Within r2SCAN+rVV10, Fe6SnGe2Si3 (space group P3m1) is found to have a net magnetic moment μ of 0.91 μB per atom.
Within DFT-PBE, FeCoAu (space group Pmm2) is found to have a net magnetic moment μ of 1.50 μB per atom.
Within DFT-r2SCAN, CuCrS2 (space group R3m) is found to have a net magnetic moment μ of 0.75 μB per atom.
Within DFT-PBE, Fe3Mn2Si3 (space group Ibam) is found to have a net magnetic moment μ of 1.16 μB per atom.
Within DFT-PBEsol, Fe5Si3 (space group P63/mcm) (-2.4% biaxial strain in the (0001) plane) is found to have a net magnetic moment μ of 0.81 μB per atom. In experiments on unstrained Fe5Si3 (D8_8 (Mn5Si3 type), P63/mcm), the saturation moment per atom is 0.606 μB (0 K).
MnFe2CoNi8 (space group Pmm2) ((010) biaxial strain, ε = +1.6%) was studied in DFT-r2SCAN, where its net magnetic moment μ equals 1.41 μB per atom.
Within DFT-r2SCAN, corundum V2O3 ((0001) biaxial strain, ε = +1.5%) is found to have a net magnetic moment μ of 0.80 μB per atom.
CaCoNiAs2 (space group I-4m2) was studied in DFT (LDA), where its net magnetic moment μ equals 0.10 μB per atom.
ErS (space group F-43m) was studied in DFT-PBE, where its net magnetic moment μ equals 1.19 μB per atom.
TaMoCo4Ni2 (space group Amm2) was studied in DFT (LDA), where its net magnetic moment μ equals 0.07 μB per atom.
Within DFT-PBE, LiMnSeTe (space group Cm) (ε_[100] = -3%, uniaxial) is found to have a net magnetic moment μ of 0.00 μB per atom.
Ni2GaAl2Pb5 (space group Imm2) was studied in DFT-PBE, where its net magnetic moment μ equals 0.00 μB per atom.